Calculated properties

Formula & Symmetry & Case & measured & Functional & Remark & Result \\
\hline
AgBGeO$_4$ & I$\bar{4}$ & - & - & mTASK & - & mean electron effective mass 0.43 electron masses \\
ordered Ge$_{0.5}$Si$_{0.5}$SSe & C2 & - & - & HSE06 & - & calculated band gap 2.89 eV \\
In$_2$SnTe$_4$ & R$\bar{3}$m & - & - & HSE06 & - & calculated band gap 0.00 eV \\
Cd4MgZnSe5Te & Cm & -3% biaxial strain in the (001) plane & - & N12 & - & volume 27.2 Å³ per atom \\
ordered Mg$_{0.75}$Zn$_{0.25}$O & P3m1 & - & - & PBEsol & without LO-TO splitting & highest zone-center phonon frequency 640 cm⁻¹ \\
SnZnCu$_2$SeTe$_3$ & Cm & +3% (001) biaxial strain & - & r²SCAN & - & longest distance from Se to its first shell of neighbours 2.645 Å; strain normal to the (001) plane -3.567 % \\
Ti2InN & R3m & - & - & MACE-MPA-0 (machine-learned potential) & - & volume 14.6 Å³ per atom \\
ordered Al$_{0.5}$In$_{0.5}$Pt & Cmcm & - & - & HISS & - & density of states within about 0.2 eV of the Fermi level 0.229 states/eV per atom \\
Au2Zn3 & P-3m1 & - & - & r²SCAN & - & lattice constant a 4.302 Å; lattice constant c 5.359 Å; density 11.41 g/cm³; mean distance to the nearest neighbour 2.568 Å \\
InAgPt$_2$ & P4/mmm & - & - & PBEsol & - & volume 16.3 Å³ per atom \\
ordered Cd$_{0.75}$Hg$_{0.25}$Te & R3m & - & Cd0.75Hg0.25Te (alloy, F-43m): optical gap 1.15 eV (film, electrodeposited as x = 0.72, annealed at 300 C with Hg loss, optical absorption) & optB86b-vdW & doubtful: the gap is so narrow that the bands may be crossed or inverted & calculated smallest direct gap 0.051 eV \\
B19 PtMo & - & - & - & N12 & - & calculated band gap 0.00 eV \\
Ta4NbMo2 & Cmmm & - & - & HSE06 & - & formation energy -0.01 eV per atom \\
FeEu$_2$H$_6$ & Fm$\bar{3}$m & -1% (001) biaxial strain & - & r²SCAN & - & net magnetic moment 1.56 μB per atom \\
InHg$_2$KSe$_4$ & I222 & - & - & r²SCAN & - & longest distance from Se to its first shell of neighbours 2.612 Å \\
ZrTiCGe & P$\bar{6}$m2 & - & - & PBEsol & - & density of states within about 0.2 eV of the Fermi level 0.369 states/eV per atom; shear modulus (Hill average) 102.6 GPa; Young's modulus (Hill average) 253.3 GPa; elastic constant C11 280.0 GPa; elastic constant C12 80.61 GPa; elastic constant C13 107.7 GPa \\
Pt$_3$Rh & Pmmm & - & - & RPA@r2SCAN & - & formation energy -0.03 eV per atom \\
Mg$_2$CaH$_6$ & P4/mmm & lattice parameters set to SrMg$_2$H$_6$ values & - & HSE06+BSE & - & refractive index at 589 nm with excitons 2.112 \\
InAgYCa & F$\bar{4}$3m & - & - & PBEsol & - & elastic constant C44 41.38 GPa; Drude plasma energy (mean over directions) 4.404 eV; resistivity times mean free path, ρλ (mean over directions) 14.23 10⁻¹⁶ Ω m²; Poisson's ratio (Hill average) 0.310; longitudinal speed of sound in a polycrystal 3.885 km/s; transverse speed of sound in a polycrystal 2.038 km/s \\
ordered In$_{0.25}$Ga$_{0.5}$Al$_{0.25}$Sb & R3m & - & - & PBEsol & without LO-TO splitting & highest zone-center phonon frequency 313 cm⁻¹ \\
vacancy-ordered double perovskite cesium hexabromotellurate & Fm$\bar{3}$m & - & - & PBEsol & - & Poisson's ratio (Hill average) 0.265; longitudinal speed of sound in a polycrystal 2.119 km/s; transverse speed of sound in a polycrystal 1.198 km/s; elastic Debye temperature 120.5 K \\
Be5STe4 & Imm2 & - & - & r²SCAN & - & volume 20.8 Å³ per atom \\
ordered Ga$_{0.5}$Al$_{0.5}$P & R$\bar{3}$m & +3% (0001) biaxial strain & - & r²SCAN & - & lowest optical phonon at the zone centre (negative if imaginary) 28.53 cm⁻¹ \\
L12 Pd$_3$Cr & - & - & - & PBEsol & not the ground state; without LO-TO splitting & highest zone-center phonon frequency 231 cm⁻¹ \\